Simulation summary

RbKF6 (I422) by G0W0 with spin-orbit coupling => calculated band gap 6.85 eV